- single Cu adatom at a B-type step on Cu(111) with W in every other edge site: transition-state theory on r2SCAN+rVV10 with PBEsol's prefactor (remark: this method missed its lab check on barriers; the added element's arrangement is assumed) k_hop,down per path (T = 25 °C) 3.8e+07 s⁻¹, k_hop,down per path (T = 100 °C) 3.5e+08 s⁻¹, k_hop,down per path (T = 250 °C) 4.4e+09 s⁻¹, k_hop,down per path (T = 400 °C) 1.8e+10 s⁻¹